DFT results

crystal	space group	theory	result
Cu3AsSe4	P-43m	r2SCAN	asymmetry parameter of the electric field gradient at Se 0.00
TaHf2N4	Fd-3m, cubic	r2SCAN	asymmetry parameter of the electric field gradient at N 0.00; N NQCC (absolute value) 0.258 MHz; highest zero-field quadrupole resonance frequency of the N nuclei 0.194 MHz
Cu2YbLiP2	P-3m1, trigonal	r2SCAN	asymmetry parameter of the electric field gradient at P 0.01
A-site-ordered perovskite Fe4Cu3PrO12	-	r2SCAN+U	asymmetry parameter of the electric field gradient at Fe 0.00; zz component of the O electric-field-gradient tensor in its principal axis system -8.54 ×10²¹ V/m²; asymmetry parameter of the electric field gradient at O 0.96; O NQCC (absolute value) 5.29 MHz; highest zero-field quadrupole resonance frequency of the O nuclei 1.41 MHz